Computed values

Task: estimate the DFT-r2SCAN result for a Si–vacancy defect pair (Si(Zr)–V(O)) in m-zirconium dioxide (charge +2, at a 4-fold site of O and a 3-fold site of O, C1 symmetry, local vibrational mode: the 2nd highest of 2) (remark: may lie within the host's longitudinal optical band).
Answer: fractional contribution of the defect's silicon atom to the kinetic energy of the mode 0.31, fractional contribution to the kinetic energy of the mode from one oxygen atom located 1.67 Å from the defect silicon 0.31, fractional contribution to the kinetic energy of the mode from one oxygen atom located 1.66 Å from the defect silicon 0.12, fractional contribution to the mode's kinetic energy from the larger contributor of 2 oxygen atoms 1.69 Å from the defect's silicon 0.05 and kinetic energy distribution (KED) fraction for the more weakly contributing of 2 O atoms located 1.69 Å from the defect Si 0.04

Task: estimate the DFT-r2SCAN result for a B–O defect pair (B(Si)–O(i)) in 4H-silicon carbide (4H polytype, charge -1, Cs symmetry, local vibrational mode: the highest of 5, shared by the defect's O and B).
Answer: fractional contribution of the defect's oxygen atom to the kinetic energy of the mode 0.57, fraction of the mode's kinetic energy on a C atom 1.42 Å from the defect's O atom 0.24, fractional contribution of the defect's boron atom to the kinetic energy of the mode 0.16 and inclination to the c axis of the motion of the oxygen atom in the defect 68 °

Q: What does DFT-r2SCAN give for Si on Ga's site next to Te on P's site in zinc-blende GaP (F-43m) (charge 0, C3v symmetry, local vibrational mode: the 2nd highest of 3, mostly of atoms other than the defect's Si, 2-fold degenerate, in a phonon gap)?
A: The kinetic energy fraction of the mode localised on the largest contributor of the 3 P neighbours at 2.29 Å from the defect Si is 0.18, the kinetic energy fraction of the mode localized on the 2nd largest contributor of the 3 P neighbors at 2.29 Å from the defect Si is 0.18, the squared amplitude of the normalised mass-weighted eigenvector on a P atom 2.29 Å from the defect Si, 3rd largest of 3 such values is 0.17 and the fractional contribution of the defect's silicon atom to the kinetic energy of the mode is 0.04.

Q: What does DFT-r2SCAN give for a Nb–P defect pair (Nb(W)–P(Se)) in 2H-tungsten diselenide (No. 194) (2H polytype, at the measured lattice, charge 0, Cs symmetry, local vibrational mode: the 3rd highest of 3, mainly a stretch of W-P)?
A: The fractional contribution of the defect's phosphorus atom to the kinetic energy of the mode is 0.83, the fraction of the mode's kinetic energy on a W atom 2.37 Å from the defect's P atom is 0.09, the fraction of the mode's kinetic energy on a Nb atom 2.42 Å from the defect's P atom is 0.05 and the inclination to the c axis of the motion of the phosphorus atom in the defect is 53 °.

Q: What does DFT-r2SCAN give for a N–N defect pair (N(O)–N(O)) in bixbyite indium(III) oxide (charge +3, C2 symmetry, local vibrational mode: the only one, mainly a stretch of N-N)?
A: The mode kinetic energy fraction on one of the two defect N atoms is 0.50, the proportion of the vibrational mode's kinetic energy carried by the other atom of the defect's N pair is 0.50 and the vibration angle from a ⟨110⟩ direction for the other defect N atom is 2 °.

Q: What does DFT-r2SCAN give for a B–H defect pair (B(Ga)–H(i)) in ZB gallium(III) arsenide (charge +1, Cs symmetry, local vibrational mode: the 3rd highest of 6) (remark: the structure may be metastable in r2SCAN)?
A: The fractional contribution of the defect's boron atom to the kinetic energy of the mode is 0.94, the fractional contribution to the kinetic energy of the mode from one arsenic atom located 1.54 Å from the defect hydrogen is 0.04 and the angle between ⟨111⟩ and the displacement of the defect B atom is 6 °.

Task: estimate the DFT-r2SCAN result for a Be–P defect pair (Be(Ga)–P(N)) in α-gallium(III) nitride (charge +1, C1 symmetry, local vibrational mode: the 8th highest of 8, mostly of atoms other than the defect's Be, in a phonon gap).
Answer: fractional contribution to the kinetic energy of the mode from one nitrogen atom located 1.73 Å from the defect beryllium 0.25, fraction of the mode's kinetic energy on a P atom 2.14 Å from the defect's Be atom 0.23, modal KE fraction (nearby Ga, higher value of 2) 0.12, fraction of the mode's kinetic energy on a nearby Ga atom (smaller contribution of 2 such atoms) 0.12 and fractional contribution of the defect's beryllium atom to the kinetic energy of the mode 0.08

Q: What does DFT-r2SCAN give for a Sn–C defect pair (Sn(C)–C(i)) in cubic diamond (carbon) (charge +1, Cs symmetry, local vibrational mode: the 3rd highest of 4 found about its light atoms, mostly of atoms other than the defect's C) (remark: the defect has a further local mode, which wasn't calculated)?
A: The squared amplitude of the mode's normalized mass-weighted eigenvector on one C atom 1.31 Å from the defect's C is 0.28, the modal KE fraction (nearby C, higher value of 2) is 0.17, the fraction of the mode's kinetic energy on a nearby C atom (smaller contribution of 2 such atoms) is 0.12 and the squared amplitude of the mode's normalized mass-weighted eigenvector on one C atom 1.37 Å from the defect's C is 0.04.